DFT results

We ran PBEsol on hcp Cd [P63/mmc] (at 3 GPa) and found that its N(E) within ~0.2 eV of EF is 0.216 states/eV per atom and its avg. Fermi velocity vF is 14.27 10⁵ m/s.
When Ba2LaCu3O7 [Pmmm] is calculated with r2SCAN+rVV10, the calculated bandgap is 0.00 eV.
When a two-dimensional (2D) nanosheet of ScGe2SbS5 (in-plane εxx = εyy = +1%) is calculated with PBE (remark: doubtful), the CBM depth below vacuum is 5.61 eV.
When titanium orthosilicate [P2] (-1.2% [010] uniaxial strain) is calculated with PBEsol, the average volume per atom is 16.3 A^3/atom.